LiBiBr6 [R-3]; PET-MAD-S 1.6 (machine-learned potential); volume: 30 Å³/atom